HSE06@PBE gives an atomically thin sheet of As4S3Se3 (in-plane ε_xx = ε_yy = +1%) a calculated smallest valence-to-conduction band gap at the same k-point of 1.610 eV.

GGA-PBEsol gives InGaCdO4 [R3m] a calculated smallest valence-to-conduction band gap at the same k-point of 0.645 eV.

HSE06@PBE predicts that MgZnSi2N4 [P21] (-3% uniaxial strain parallel to [001]) has a calculated smallest valence-to-conduction band gap at the same k-point of 5.290 eV.

HSE06@PBE predicts that LiNaTa2O6 [P4/mmm] has a calculated smallest valence-to-conduction band gap at the same k-point of 4.190 eV.